zinc-blende ZnS (No. 216), Re_Zn center, μ_Re = 0 eV and μ_Zn = 0 eV, referenced to the elements by r²SCAN with HSE06 band edges (remark: an unsure finite-size correction; not checked against measurements) -> formation energy E_f of the defect with charge +3 for a Fermi level at the top of the valence band 1.43 eV
stibnite Sb2S3 (Pnma), interstitial Ar, in the growth that favours it most, with chemical potentials relative to the elements of 0 eV for Ar by r²SCAN+rVV10 with HSE06 band edges (remark: a lower state may be missing; not converged with the cell's size; not checked against measurements) -> formation energy E_f of the defect with charge +1 for a Fermi level at the top of the valence band 2.04 eV, formation energy E_f of the defect with charge 0 for a Fermi level at the top of the valence band 1.78 eV, formation energy E_f of the defect with charge -2 for a Fermi level at the top of the valence band 4.91 eV, E_form (E_F at midgap) 1.78 eV
MgZn3Se4 (P-43m), interstitial Co, an ordered alloy, in the growth that favours it most, with chemical potentials relative to the elements of 0 eV for Co by r²SCAN with HSE06 band edges (remark: a lower state may be missing; an unsure finite-size correction; not checked against measurements) -> formation energy E_f of the defect with charge +3 for a Fermi level at the top of the valence band 0.37 eV
tetragonal perovskite BTO, Ir_Ba center, μ_i = μ_i(pure element) for every species by hybrid DFT (HSE06) (remark: the perfect host is probably unstable at 0 K; an unsure finite-size correction; a hybrid suits this metal reservoir poorly; not checked against measurements) -> formation energy E_f of the defect with charge +5 for a Fermi level at the top of the valence band 2.30 eV
α-quartz germania, As_O center, μ_i = μ_i(pure element) for every species by hybrid DFT (HSE06) (remark: not converged with the cell's size; an unsure finite-size correction; not checked against measurements) -> formation energy E_f of the defect with charge +5 for a Fermi level at the top of the valence band -6.21 eV
ordered Mg0.125Zn0.875Se (No. 216), Gd_Mg center, ordered alloy, μ(Gd) = 0 eV, μ(Mg) = 0 eV, with μ = 0 for each pure element by r²SCAN with HSE06 band edges (remark: the guest's 4f shell is frozen; not checked against measurements) -> formation energy E_f of the defect with charge +1 for a Fermi level at the top of the valence band -1.91 eV, formation energy E_f of the defect with charge -1 for a Fermi level at the top of the valence band 3.72 eV, E_form (E_F at midgap) -0.66 eV
ordered Ga0.125Al0.875N (No. 8), Au_i center, ordered phase of the alloy, optimal growth conditions for incorporation, Au chemical potential -0.17 eV relative to its elemental reference by r²SCAN with HSE06 band edges (remark: a lower state may be missing; not checked against measurements) -> formation energy E_f of the defect with charge +1 for a Fermi level at the top of the valence band 5.80 eV, formation energy E_f of the defect with charge -3 for a Fermi level at the top of the valence band 25.56 eV, E_form (E_F at midgap) 8.42 eV
ordered Mg0.5Zn0.5O (No. 26), Be_Mg center, ordered alloy, at the chemical-potential limit that minimizes the defect formation energy, μ_Be = -4.85 eV and μ_Mg = -4.85 eV referenced to the elements by r²SCAN with HSE06 band edges + a polaron self-interaction correction (remark: the host itself is unstable; the chemical potentials are unsure; not checked against measurements) -> formation energy E_f of the defect with charge +1 for a Fermi level at the top of the valence band 0.04 eV
ordered Ga0.75Al0.25P (No. 215), Ag_Al center, ordered alloy, at the chemical-potential limit that minimizes the defect formation energy, μ_Ag = 0 eV and μ_Al = -1.42 eV referenced to the elements by r²SCAN with HSE06 band edges (remark: the defect may not keep this charge in a larger cell; not checked against measurements) -> formation energy E_f of the defect with charge +2 for a Fermi level at the top of the valence band 2.97 eV
zinc-blende ZnTe, Bi_Te center, best-case growth conditions for incorporation, μ_Bi = 0 eV and μ_Te = -1.07 eV with the elemental standard states as zero by r²SCAN+rVV10 with HSE06 band edges (remark: the defect may not keep this charge in a larger cell; not checked against measurements) -> formation energy E_f of the defect with charge +2 for a Fermi level at the top of the valence band 1.19 eV
wurtzite BeO (P63mc), Pt on Be's site, in the growth that favours it most, with chemical potentials relative to the elements of 0 eV for Pt and -4.85 eV for Be by r²SCAN with HSE06 band edges (remark: not converged with the cell's size; an unsure finite-size correction; not checked against measurements) -> formation energy E_f of the defect with charge +3 for a Fermi level at the top of the valence band 0.56 eV, formation energy E_f of the defect with charge +2 for a Fermi level at the top of the valence band 0.86 eV, formation energy E_f of the defect with charge -3 for a Fermi level at the top of the valence band 25.68 eV, formation energy E_f of the defect with charge -4 for a Fermi level at the top of the valence band 33.50 eV
ordered Ga0.875Al0.125As (No. 216), Hf_Al center, ordered alloy, at the chemical-potential limit that minimizes the defect formation energy, μ_Hf = -1.46 eV and μ_Al = -0.41 eV referenced to the elements by r²SCAN with HSE06 band edges (remark: not checked against measurements) -> formation energy E_f of the defect with charge +1 for a Fermi level at the top of the valence band 1.23 eV, formation energy E_f of the defect with charge 0 for a Fermi level at the top of the valence band 2.55 eV, formation energy E_f of the defect with charge -1 for a Fermi level at the top of the valence band 4.32 eV, E_form (E_F at midgap) 1.98 eV
m-zirconium dioxide, Sc_Zr center, μ_i = μ_i(pure element) for every species by hybrid DFT (HSE06) (remark: a hybrid suits this metal reservoir poorly; not checked against measurements) -> formation energy E_f of the defect with charge +1 for a Fermi level at the top of the valence band 1.51 eV
ordered Ga0.25Al0.75P (No. 215), Bi_Ga center, ordered alloy, at the chemical-potential limit that minimizes the defect formation energy, μ_Bi = 0 eV and μ_Ga = -1.05 eV referenced to the elements by r²SCAN with HSE06 band edges (remark: the defect may not keep this charge in a larger cell; not checked against measurements) -> formation energy E_f of the defect with charge -1 for a Fermi level at the top of the valence band 4.40 eV
cristobalite-like GeSe2 (I-42d), interstitial W, in the growth that favours it most, with chemical potentials relative to the elements of -1 eV for W by r²SCAN+rVV10 with HSE06 band edges (remark: a lower state may be missing; not checked against measurements) -> formation energy E_f of the defect with charge +2 for a Fermi level at the top of the valence band 1.75 eV, formation energy E_f of the defect with charge +1 for a Fermi level at the top of the valence band 2.70 eV, formation energy E_f of the defect with charge 0 for a Fermi level at the top of the valence band 3.94 eV, formation energy E_f of the defect with charge -1 for a Fermi level at the top of the valence band 5.63 eV, formation energy E_f of the defect with charge -2 for a Fermi level at the top of the valence band 7.32 eV, formation energy E_f of the defect with charge -3 for a Fermi level at the top of the valence band 9.27 eV
t-hafnia, Y_Hf center, best-case growth conditions for incorporation, μ_Y = -8.58 eV and μ_Hf = -9.07 eV with the elemental standard states as zero by r²SCAN with HSE06 band edges (remark: not checked against measurements) -> formation energy E_f of the defect with charge +1 for a Fermi level at the top of the valence band 0.33 eV
ordered Sc0.125Al0.875N (No. 8), Ba_Al center, ordered alloy, lattice site 2a, coordination shell N ×4 at avg. 1.91 Å, best-case growth for forming this defect, Δμ(Ba) = -0.48 eV, Δμ(Al) = -2.23 eV w.r.t. the pure elements by r²SCAN with HSE06 band edges + a polaron self-interaction correction (remark: the host itself is unstable; the chemical potentials are unsure; not converged with the cell's size; not checked against measurements) -> formation energy E_f of the defect with charge 0 for a Fermi level at the top of the valence band 4.89 eV
ordered Ga0.5Al0.5Sb (No. 115), C_i center, ordered phase of the alloy, optimal growth conditions for incorporation, C chemical potential 0 eV relative to its elemental reference by r²SCAN+rVV10 with HSE06 band edges (remark: a lower state may be missing; the defect may not keep this charge in a larger cell; not checked against measurements) -> formation energy E_f of the defect with charge +2 for a Fermi level at the top of the valence band 4.18 eV
YAG (YAG), Ni_i center, at the chemical-potential limit giving the lowest formation energy, Δμ(Ni) = 0 eV (elemental reference) by r²SCAN with HSE06 band edges (remark: a lower state may be missing; an unsure finite-size correction; not checked against measurements) -> formation energy E_f of the defect with charge +4 for a Fermi level at the top of the valence band -3.43 eV, formation energy E_f of the defect with charge +3 for a Fermi level at the top of the valence band -3.03 eV
rhombohedral bismuth telluride, B_Te center, Wyckoff site 6c, coordinated by 3 Bi and 2 Te at an average distance of 3.36 Å, chemical potentials set to those of the pure elements by hybrid DFT (HSE06) (remark: an unsure finite-size correction; not checked against measurements) -> formation energy E_f of the defect with charge +5 for a Fermi level at the top of the valence band 1.76 eV
B-Nb2O5 (C2/c), interstitial Fe, in the growth that favours it most, with chemical potentials relative to the elements of 0 eV for Fe by r²SCAN with HSE06 band edges (remark: a lower state may be missing; not checked against measurements) -> formation energy E_f of the defect with charge +4 for a Fermi level at the top of the valence band -10.08 eV, formation energy E_f of the defect with charge +3 for a Fermi level at the top of the valence band -8.79 eV, formation energy E_f of the defect with charge +2 for a Fermi level at the top of the valence band -6.13 eV, formation energy E_f of the defect with charge +1 for a Fermi level at the top of the valence band -2.72 eV, formation energy E_f of the defect with charge 0 for a Fermi level at the top of the valence band 1.00 eV, E_form (E_F at midgap) -2.69 eV
hafnon (hafnium silicate), As_i center, at the chemical-potential limit giving the lowest formation energy, Δμ(As) = 0 eV (elemental reference) by r²SCAN with HSE06 band edges (remark: a lower state may be missing; not checked against measurements) -> formation energy E_f of the defect with charge +2 for a Fermi level at the top of the valence band 1.66 eV, formation energy E_f of the defect with charge +1 for a Fermi level at the top of the valence band 4.79 eV, formation energy E_f of the defect with charge 0 for a Fermi level at the top of the valence band 8.90 eV, formation energy E_f of the defect with charge -1 for a Fermi level at the top of the valence band 13.00 eV, formation energy E_f of the defect with charge -2 for a Fermi level at the top of the valence band 18.38 eV, formation energy E_f of the defect with charge -3 for a Fermi level at the top of the valence band 23.14 eV
YAl3N4 (No. 8), Li_i center, ordered phase of the alloy, optimal growth conditions for incorporation, Li chemical potential 0 eV relative to its elemental reference by r²SCAN with HSE06 band edges + a hydrogenic model with r²SCAN's band mass (remark: a lower state may be missing; not checked against measurements) -> formation energy E_f of the defect with charge 0 for a Fermi level at the top of the valence band 1.46 eV
B-tantala, Co_Ta center, best-case growth conditions for incorporation, μ_Co = -1.77 eV and μ_Ta = -8.07 eV with the elemental standard states as zero by r²SCAN with HSE06 band edges (remark: an unsure finite-size correction; not checked against measurements) -> formation energy E_f of the defect with charge +5 for a Fermi level at the top of the valence band -1.27 eV